With PBEsol at r²SCAN's lattice, we obtain for aluminum substituting for silicon paired with a vacant nitrogen site in beta-Si3N4 (defect charge -1, Cs point symmetry) a mean distance from Al to 3 N neighbours (for the defect's Al) of 1.882 Å.